Computed values

molybdenum sulfide MoS2 (P63/mmc, no. 194) by derived from a calculation of effective masses (r2SCAN on HSE06+D3's structure, without spin-orbit coupling) → average in-plane electron effective mass (r2SCAN) 0.60 m_e